Calculated properties

Formula & System & Theory & Remark & Result \\
\hline
amorphous Al$_3$O$_3$N network & reaction Al-N + H2O → Al-OH + H-N of one molecule with one Al-N bond, at a 1.89 Å scissile bond chosen as representative, where the attacked aluminum has 2 O and 2 N ligands and the leaving nitrogen binds 4 Al, its other bonds at 95°, 105° and 127° to this one & r2SCAN+rVV10 & a learned potential made the glass; other bonds change too; the molecule falls apart with no barrier; the attacked bond doesn't fully break & change in zero-point energy on reaction (from the free molecule and the empty glass) 0.16 eV \\
aqueous cleavage of the Ti-N bond of Ti(OOH)(OH)2-NHTi(OH)3 (a cluster model of titanium nitride in peroxide) by H2O2 (keeping its O-O bond) & 3 additional explicit water molecules, 1 M etchant, pathway in which the metal first binds the incoming group & ωB97M-V/C-PCM//B3LYP-D4 & this method missed its lab check; includes the metal's uptake of water; the metal may hold too few waters; forms with a further bridge, which can be much lower, were left out & Gibbs free energy of the reactant complex relative to the separated reactants at 25 °C 9.8 kJ/mol; G(TS1) − G(separated reactants) for Ti–O formation at 25 °C 19.6 kJ/mol; free energy at 25 °C of the intermediate with the bond unbroken and a new non-aqua ligand on the metal centre, relative to the isolated reactants 2.5 kJ/mol; free energy of the second transition state (Ti–N bond breaking) relative to the isolated reactants at 25 °C 57.8 kJ/mol; G(product complex) − G(separated reactants) at 25 °C -60.8 kJ/mol \\
amorphous indium gallium oxide with an atomic In:Ga ratio of 1:5 & O atom (neighbours Ga at 1.89 Å (which has 3 O), Ga at 1.91 Å (4 O), Ga at 2.04 Å (5 O); 2.72 Å from the defect) at an O vacancy holding one H (charge 0; as H on metal; the missing O was bonded to 3 Ga; nearest metals Ga at 1.8 Å, Ga at 2.0 Å, Ga at 2.7 Å, Ga at 3.1 Å and Ga at 3.4 Å) & LAK on r2SCAN geometries & a learned potential made the glass; this form is never the stable one in HSE06 & s contribution to the local spin moment in the PAW sphere 0.010 electrons; p-orbital spin population in the atom's PAW sphere 0.061 electrons \\
H-passivated Si(001)-(2×1) with +3.0% biaxial in-plane strain & reaction H* + H* → H2(g) (recombinative desorption; both atoms leave one Si atom) with both atoms from the first of two neighbouring top atoms that aren't dimerised (SiH-H and SiH-H), surface cell area 2.51 nm² & ωB97M-V//r2SCAN+rVV10 with a CCSD(T) cluster correction & r2SCAN+rVV10 missed its lab check on barriers; the saddle may be that of another motion & E$_{act}$ 2.11 eV; activation energy of the reverse reaction starting from the adsorbed products 0.00 eV \\
aminated monoclinic HfO2(001), with 3.8 bridging NH2 and 3.8 bridging OH per nm², after replacing 2.8 NH2 per nm² by F & surface unit cell of 1.05 nm² & r2SCAN+rVV10 & the starting surface has a lower form & highest occupied state of the slab's upper half relative to the vacuum level -7.03 eV; conduction band edge of the slab's upper half on the absolute (vacuum) scale -2.72 eV \\
subsurface interstitial C under the Si-terminated CoSi2(111) surface & 2.0 C atoms/nm², most stable site 2.58 to 5.16 Å deep & rev-vdW-DF2 & this method missed its lab check on pure metals; the thin clean slab is slightly more stable with its upper planes slid; a whole plane shifted sideways, so it may depend on the slab's size; metastable, as a structure with a displaced host atom lies lower & C absorption energy relative to CH$_4$(g) − 2 H$_2$(g) (negative if exothermic) 3.74 eV; energy relative to adsorbed C 0.50 eV \\
a regular Hf-O bond near the interface of amorphous HfO2 on amorphous In3GaZn2O8 & 1.7 Å into the amorphous HfO2 from interface 1, total charge 0, reaction: among the atoms of Hf-O + H2, a step that breaks Zn-O and H-H and forms In-H, Zn-O and O-H & RPBE & one path at one site in one model; a more direct path may be much lower; not checked against measurements & activation energy of the forward reaction 0.41 eV; reverse barrier 0.37 eV \\
pair of neutral F and Cd atoms in vacuum & lowest potential curve found, separated-atom asymptote set to zero & scalar-relativistic CCSD(T) & not checked against measurements & interaction energy ΔE$_{int}$ at 1.1 Å 41.67 eV; interaction energy ΔE$_{int}$ at 1.2 Å 24.68 eV; interaction energy ΔE$_{int}$ at 1.3 Å 13.78 eV; interaction energy ΔE$_{int}$ at 1.4 Å 6.919 eV; interaction energy ΔE$_{int}$ at 1.5 Å 2.693 eV; interaction energy ΔE$_{int}$ at 1.6 Å 0.167 eV \\